ωB97X-D3(BJ) predicts that the gas-phase ligand exchange Ru(C2H5)Cp(CO)2 + SiH2Cl2 → RuHCp(CO)2 + SiHCl2CH2CH3 has a R_Ru–C (reacting bond in reactant 1) of 2.13 Å, a Mayer's bond order for the reacting ruthenium-carbon bond in the first-listed reactant of 0.91, a Hirshfeld partial charge on the Ru atom of the first reactant of 0.33 e, a second reactant's reacting Si–H bond length of 1.47 Å, a Si-H Mayer BO (reacting bond, reactant 2) of 0.94 and a Hirshfeld atomic charge q(Si) in the second reactant of 0.35 e.
ωB97X-D3(BJ) predicts that an intermediate of the gas-phase reaction Ru(C2H5)Cp(CO)2 + Si(NH2)4 → Ru(NH2)Cp(CO)2 + Si(NH2)3(CH2CH3) (singlet, with both the old and the new bonds, off the path; second reactant: a molecular model of an amino group; surface modeled: silicon nitride) has a r(Ru–C) of the scissile bond of 2.49 Å, a Mayer bond order of the reaction's scissile Ru–C bond of 0.24, a r(Si–N) of the scissile bond of 1.84 Å, a Mayer bond order of the reaction's scissile Si–N bond of 0.88, a separation of the ruthenium and nitrogen atoms between which the reaction forms a bond of 2.15 Å and a Mayer bond order of the Ru–N bond formed in the reaction of 0.46.